Calculated properties

Crystal	Theory	Remark	Segregation energy relative to the most stable site in bulk W (negative = favourable) [eV]
C diffusion along the Σ9 (114)[1-10] symmetric tilt grain boundary in bcc W	DFT-r2SCAN	this method missed its lab check	-3.20